PdAg2O2 in Cmmm | DFT-HSE06 | calculated energy gap 1.40 eV
OsFeBa2O6 in Fm-3m | r²SCAN+U | energy change from FM to the most stable non-FM ordering -118 meV per magnetic atom
RuFeMg2O6 in R3 | r²SCAN+U | E_f -2.06 eV per atom
AlCsI4 in P212121 | DFT-r2SCAN | ρ 3.58 g cm⁻³ | E_compound − E_competing phases 12 meV per atom | cohesive energy of the solid 2.74 eV per atom
LaRbO2 in R-3m | DFT-r2SCAN | ρ 5.38 g cm⁻³ | E_compound − E_competing phases -102 meV per atom | cohesive energy of the solid 5.42 eV per atom
cubic SrHfO3 in Pm-3m | DFT-PBE | E_f -3.29 eV per atom; vs expt.: SrHfO3 (monoclinic): formation enthalpy = -1827 kJ/mol
TaTlSe3 in Cmc21 | r²SCAN+rVV10 | total magnetic moment per atom 0.00 μB per atom
cubic CrK2F6 | r²SCAN+U | ρ 3.00 g cm⁻³
BaAgF4 in I4/mcm | DFT-PBE | average volume per atom 18.4 A^3/atom
FeCs5O4 in Cmc21 | r²SCAN+rVV10 | average volume per atom 26.7 A^3/atom
ZnNiSc in Cmcm | DFT-r2SCAN | calculated energy gap 0.00 eV
Mn4Nd6P4O7 in P-4m2 | DFT-r2SCAN | average volume per atom 17.6 A^3/atom